Calculated properties

[DFT (r2SCAN)] Os (osmium) in #194, Mn in solid solution (remark: this method missed its lab check on differences between solutes): equilibrium activation energy of diffusion by vacancies, from its most stable site = 6.15 eV
[optB86b-vdW on r2SCAN geometries] Cu (copper) in #225, Sc in solid solution (remark: the same calculation in r2SCAN missed its lab check on differences between solutes): equilibrium activation energy of diffusion by vacancies, from its most stable site = 1.56 eV
[PBEsol on r2SCAN geometries] Zr (zirconium) in #194, Ca in solid solution (remark: the same calculation in r2SCAN missed its lab check on differences between solutes): equilibrium activation energy of diffusion by vacancies, from its most stable site = 2.62 eV
[RPBE on r2SCAN geometries] Nb (niobium) in #229, Rh in solid solution (remark: the same calculation in r2SCAN missed its lab check on differences between solutes): equilibrium activation energy of diffusion by vacancies, from its most stable site = 3.84 eV